DFT results

EuIn₄ (C2/m) by PBEsol -> minimum nearest-neighbour distance 2.831 Å
MoZnInF6 (P312), (11-20) surface, 8.2 Å film by HSE06 -> electron affinity χ 2.93 eV
TiNb2Ge (Cmcm) by LDA (VWN) (remark: doubtful: it includes the strain energy of another functional's geometry) -> enthalpy of mixing ΔH_mix from the Cmcm end members Ti₃Ge and Nb₃Ge 45.41 meV atom⁻¹
BaPt₂Zn₄ (P4₂/mnm) by r²SCAN -> E_form -0.59 eV per atom
B4P2AsSb (P-4m2), neutral P interstitial, 32-atom cell by DD-r2SCANH -> calculated largest gap near EF 0.672 eV, calculated occupied-unoccupied gap 0.672 eV, total magnetization of the cell 1 μB, maximum site-projected spin moment 0.139 μB
Mg₃IrCu₂ (P-3m1), Fe on the Cu site (site 3 of 3), 1/12 substitution by r²SCAN -> spin polarisation near the Fermi level -6.95 %, total magnetization of the cell 3.418 μB, maximum site-projected spin moment 3.208 μB
ScInSe2 (R3m), (11-20) surface, 3.8 Å film by HISS+SOC -> calculated band gap Eg 2.92 eV
MgCd₂Sn₂Se₅(11-20) (R3m), 6.1 Å thick film by r²SCAN -> ionization energy 4.51 eV